{"formula": "Cu2SnTeS2", "sg": "Imm2", "case": "(011) surface", "xc": "DFT-r2SCAN", "surface energy [J/m2]": 0.31}
{"formula": "Zr3AlO", "sg": "Cmcm", "xc": "DFT-r2SCAN", "bulk modulus [GPa]": 147}